DFT results

At the r2SCAN+rVV10//rev-vdW-DF2 level, I–Si bond cleavage in adsorbed SiI on Mo(321), leaving I* and Si* (remark: the same calculation in rev-vdW-DF2 missed its lab check; the saddle is mainly another motion than the bond's breaking) shows an activation barrier relative to the adsorbed reactant of 0.10 eV. According to RPBE//rev-vdW-DF2, the reaction Ru(cymene)(chd)* → Ru(cyclo[C(CH(CH3)2)CHCHC(CH2)CHCH])(chd)* + H* on Ru(0001) precovered with 10.1 H per nm² (1.59 nm² cell, chd: 1,3-cyclohexadiene, cymene: p-cymene) (remark: the search may have missed a lower arrangement of the layer; the reactant is unbound in this method, so this means little) has an activation barrier relative to the adsorbed reactant of 0.34 eV.